Within EAM (force field), W3Au (space group Pm-3n) (+0.8% uniaxial strain along [111]) is found to have a mean atomic volume of 17.1 A^3/atom.

Within rigid-ion Morse (force field), inverse spinel Mg2TiO4 (space group Imma, #74) (-1.5% (001) biaxial strain) is found to have a mean atomic volume of 10.8 A^3/atom.

Within GGA-PBEsol, MgLaAgGa2 (space group I-4m2, #119) is found to have a mean atomic volume of 21.0 A^3/atom.

CdHg4SeTe4 (space group Imm2, #44) (-2% (001) biaxial strain) was studied in Stillinger-Weber (force field), where its mean atomic volume equals 31.9 A^3/atom.